r²SCAN+rVV10 run on TlFrCl3 (Fm-3m, No. 225) finished: m_e* (DOS) = 0.85 mₑ, N_c at room temperature = 2e+19 cm^-3, energy offset of the second conduction band from the first = 4.18 eV, effective mass of holes = 0.61 mₑ, m*_DOS,h = 3.5 mₑ, 300 K effective density of valence-band states N_V = 1.7e+20 cm^-3